DFT results

With transition-state theory on r²SCAN+rVV10, we obtain for the reaction GeH3SiH3(g) → GeH3* + SiH3* (dissociative adsorption) at two bonded surface atoms (bare Si and bare Si) on otherwise H-covered Si(110) (1.25 nm² cell) (remark: this method missed its lab check on barriers; a lower path may exist) a log10 of the first-order rate constant in s⁻¹ for barrier crossing from the adsorbed state at 800 °C of 9.3 and a log10 of the first-order rate constant in s⁻¹ for barrier crossing from the adsorbed state at 1000 °C of 9.8.